First-principles data

atomic Cl adsorbed on Si-terminated CoSi2(111) precovered with 5.4 Co per nm², 1.12 nm² cell / rev-vdW-DF2 / d(Cl_ads–Co_surf), shortest: 2.36 Å